Calculated properties

- trigonal ZrWN₂ in P3̄m1: PBEsol electronic density of states near the Fermi level (within about 0.2 eV) 0.292 states/eV per atom, mean Fermi velocity ⟨v_F⟩ 3.640 10⁵ m/s